DFT results

## HfMoCN (space group P3m1), (11-20) surface, 7.4 Å film
PBE results
electron work function: 3.88 eV

## hafnium tantalum silicide (HfTaSi2) (space group R-3m, no. 166), (11-20)-oriented surface, 5.5 Å thick film
PBEsol results
electron work function: 4.42 eV